Calculated properties

When the hcp Ru (20-21)[1-210] symmetrical tilt grain boundary containing Ag (substituting for Ru, 1.39 solute atoms per nm²) is calculated with r²SCAN + Landauer transport (remark: this method missed its lab check on pure metals' clean boundaries; may not be converged), the ΔRA relative to the clean boundary is 0.065 fΩ m², the specific resistance is 0.532 fΩ m², the mean electron reflectance is 44.4 % and the Landauer–Büttiker conductance per unit area is 0.8350 ×10¹⁵ S/m². We ran LAK + Landauer transport on Ta at the Σ9 (114)[1-10] symmetric tilt grain boundary in fcc Cu (substituting for Cu, 0.92 solute atoms per nm²) (remark: the same calculation in r2SCAN missed its lab check on pure metals' clean boundaries; a lower structure may exist; may not be converged) and found that its ΔRA relative to the clean boundary is 0.202 fΩ m², its specific resistance is 0.324 fΩ m², its mean electron reflectance is 26.8 % and its Landauer–Büttiker conductance per unit area is 0.8267 ×10¹⁵ S/m². When Si substituting for Al at the Σ5 (310)[001] symmetric tilt grain boundary in θ-CuAl2 (1.1 solute atoms per nm²) is calculated with PBEsol + Landauer transport (remark: the same calculation in r2SCAN missed its lab check on pure metals' clean boundaries; may include another fault beside the boundary; may not be converged), the ΔRA relative to the clean boundary is 0.033 fΩ m², the specific resistance is 0.480 fΩ m², the mean electron reflectance is 31.5 % and the Landauer–Büttiker conductance per unit area is 0.6552 ×10¹⁵ S/m². We ran PBEsol + Landauer transport on Ta substituting for Ni at the Σ3 (111)[1-10] symmetric tilt grain boundary in CsCl-type NiAl (7.04 solute atoms per nm²) (remark: the same calculation in r2SCAN missed its lab check on pure metals' clean boundaries; the solute changed the boundary's structure; may not be converged) and found that its ΔRA relative to the clean boundary is 1.03 fΩ m², its specific resistance is 1.71 fΩ m², its mean electron reflectance is 64.9 % and its Landauer–Büttiker conductance per unit area is 0.3804 ×10¹⁵ S/m². When Ti at the Σ9 (221)[1-10] symmetric tilt grain boundary in fcc Ir (substituting for Ir, 2.25 solute atoms per nm²) is calculated with LAK + Landauer transport (remark: the same calculation in r2SCAN missed its lab check on pure metals' clean boundaries; may not be converged), the ΔRA relative to the clean boundary is 0.173 fΩ m², the specific resistance is 0.847 fΩ m², the mean electron reflectance is 62.0 % and the Landauer–Büttiker conductance per unit area is 0.7317 ×10¹⁵ S/m². When Cu at the Σ19 (331)[1-10] symmetric tilt grain boundary in fcc Al (interstitial, 2.88 solute atoms per nm²) is calculated with LAK + Landauer transport (remark: the same calculation in r2SCAN missed its lab check on pure metals' clean boundaries; may not be converged), the ΔRA relative to the clean boundary is 0.057 fΩ m², the specific resistance is 0.439 fΩ m², the mean electron reflectance is 37.1 % and the Landauer–Büttiker conductance per unit area is 0.8455 ×10¹⁵ S/m². When the carbon-containing Σ = 13 (431)[-111] symmetrical tilt boundary in body-centred cubic W (interstitial, 3.91 solute atoms per nm²) is calculated with PBEsol+SOC + Landauer transport (remark: the same calculation in r2SCAN missed its lab check on pure metals' clean boundaries; the solute changed the boundary's structure; the functionals differ widely on the added resistance; may not be converged), the ΔRA relative to the clean boundary is 0.080 fΩ m², the specific resistance is 1.62 fΩ m², the mean electron reflectance is 55.5 % and the Landauer–Büttiker conductance per unit area is 0.3419 ×10¹⁵ S/m². We ran LDA + Landauer transport on Mn at the Σ = 9 (221)[1-10] symmetric tilt grain boundary in fcc Rh (substituting for Rh, 1.15 solute atoms per nm²) (remark: the same calculation in r2SCAN missed its lab check on pure metals' clean boundaries; what a magnetic solute adds depends strongly on the functional; may not be converged) and found that its ΔRA relative to the clean boundary is 0.027 fΩ m², its specific resistance is 0.434 fΩ m², its mean electron reflectance is 49.4 % and its Landauer–Büttiker conductance per unit area is 1.138 ×10¹⁵ S/m². When Zn substituting for Al at the Σ3 (111)[1-10] symmetric tilt grain boundary in CsCl-type RuAl (6.49 solute atoms per nm²) is calculated with r²SCAN + Landauer transport (remark: this method missed its lab check on pure metals' clean boundaries; may not be converged), the ΔRA relative to the clean boundary is -0.18 fΩ m², the specific resistance is 1.33 fΩ m², the mean electron reflectance is 64.8 % and the Landauer–Büttiker conductance per unit area is 0.4883 ×10¹⁵ S/m². We ran PBEsol + Landauer transport on Ru_Mo at the (112)[1-10] STGB in C11b MoSi2 (2.44 solute atoms per nm²) (remark: the same calculation in r2SCAN missed its lab check on pure metals' clean boundaries; may not be converged; sensitive to the cell, as the crystal has few channels) and found that its ΔRA relative to the clean boundary is 15.5 fΩ m², its specific resistance is 29.2 fΩ m², its mean electron reflectance is 80.9 % and its Landauer–Büttiker conductance per unit area is 0.02766 ×10¹⁵ S/m².